Calculated properties

K2Fe2GeAs4 (P42/mcm, No. 132) by r2SCAN meta-GGA => E_f -0.25 eV per atom
ThIn (Cmcm, No. 63) by r2SCAN meta-GGA => density of states at the Fermi level 0.836 per eV per atom